formula & symmetry & system & method & result \\
\hline
Al3P2As & P3m1 & on the lattice of Ga3P2As & GGA-PBEsol & avg. NN distance rNN 2.370 Å; avg. NN distance at the Al site (4 neighbors) 2.386 Å \\
wurtzite AlSb & - & [1-100]–[0001] shear strain: +3% & GGA-PBEsol & avg. NN distance rNN 2.663 Å; minimum first-shell distance around Sb 2.661 Å; first-shell Sb bond distance (max.) 2.678 Å \\
Zr2CN & P4/mmm, no. 123 & ε = +3% along [001], all other strain components zero & GGA-PBEsol & avg. NN distance rNN 2.307 Å; minimum first-shell distance around C 2.307 Å; first-shell C bond distance (max.) 2.375 Å \\
SnZrSSe3 & P3m1, no. 156 & in the SnGeSSe3 lattice & PBE+D3(BJ) & avg. NN distance rNN 2.638 Å; avg. NN distance at the Zr site (6 neighbors) 2.618 Å \\